Computed values

formula & space group & case & theory & result \\
\hline
BiNiLaBaO₆ & Cm & substitutional P impurity at the Bi site, 1 in 4 & DFT (r2SCAN) & unit-cell parameter a 9.928 Å; b 5.720 Å; lattice parameter c 5.743 Å; ⟨dNN⟩ (dopant site, 6-fold coordination) 1.750 Å; ΔV_atom/V_atom -2.905 % \\
HCoOCl & P6₃mc & substitutional Fe impurity at the Co site, 25% Fe & DFT (r2SCAN) & unit-cell parameter a 3.359 Å; lattice parameter c 10.34 Å; ⟨dNN⟩ (dopant site, 3-fold coordination) 2.119 Å; ΔV_atom/V_atom 0.778 % \\
SnW₃S₇Se & P3m1 & - & r2SCAN+rVV10 & unit-cell parameter a 3.286 Å; lattice parameter c 24.96 Å \\
D03 Fe₃Ge & - & substitutional Cu impurity at the Fe site (next to 8 Fe), 4.17% Cu & DFT-PBEsol & unit-cell parameter a 5.635 Å; ⟨dNN⟩ (dopant site, 8-fold coordination) 2.426 Å; ΔV_atom/V_atom 0.180 % \\
trirutile magnesium ditantalate & - & substitutional Sn impurity at the Mg site, 1 in 4 & hybrid DFT (HSE06) & unit-cell parameter a 4.776 Å; lattice parameter c 9.341 Å; ⟨dNN⟩ (dopant site, 6-fold coordination) 2.304 Å; ΔV_atom/V_atom 3.989 % \\
Zr₄Mg₃ & I4/mmm & - & DFT (r2SCAN) & unit-cell parameter a 3.087 Å; lattice parameter c 33.80 Å; volumetric mass density 4.513 g/cc; mean distance to the closest neighbouring atom 3.087 Å; mean nearest-neighbour (NN) distance of zirconium for a coordination number of 12 3.183 Å \\
orthorhombic silicon diarsenide & Pbam & substitutional In impurity at the Si site (site 1 of 2), 1 in 16 & r2SCAN+D3(BJ) & unit-cell parameter a 10.04 Å; b 14.98 Å; lattice parameter c 3.681 Å; ⟨dNN⟩ (dopant site, 4-fold coordination) 2.595 Å; ΔV_atom/V_atom 0.070 % \\
Cu₄Ca₂GeAs₃ & C222 & substitutional Sb impurity at the As site (4-fold site), 1 in 9 & DFT (r2SCAN) & unit-cell parameter a 5.810 Å; b 5.847 Å; lattice parameter c 10.43 Å; ⟨dNN⟩ (dopant site, 4-fold coordination) 2.606 Å; ΔV_atom/V_atom 1.718 % \\
B1 zinc monoxide & - & substitutional vanadium impurity at the Zn site, 6.25% V & DFT (r2SCAN) & unit-cell parameter a 4.274 Å; ⟨dNN⟩ (dopant site, 6-fold coordination) 2.148 Å; ΔV_atom/V_atom 0.422 % \\
ordered ZnSn₀.₅Ge₀.₅N₂ & Pmn2₁ & substitutional P impurity at the N site (site 1 of 3), 1 in 16 & DFT (r2SCAN) & unit-cell parameter a 6.537 Å; b 5.787 Å; lattice parameter c 5.400 Å; ⟨dNN⟩ (dopant site, 4-fold coordination) 2.284 Å; ΔV_atom/V_atom 3.502 % \\
Sn₇Ru₂La₃ & P2/m & substitutional In impurity at the Sn site (site 3 of 4), 1 in 14 & DFT (r2SCAN) & unit-cell parameter a 4.738 Å; b 4.687 Å; lattice parameter c 14.23 Å; ⟨dNN⟩ (dopant site, 2-fold coordination) 2.642 Å; ΔV_atom/V_atom 0.105 % \\
WMoO4 & P-6m2 & Cr substituting for W, under +2% of biaxial strain in the (0001) plane, 1 in 4 & rev-vdW-DF2 & unit-cell parameter a 2.881 Å; lattice parameter c 9.842 Å; ⟨dNN⟩ (dopant site, 6-fold coordination) 2.029 Å; ΔV_atom/V_atom -0.816 % \\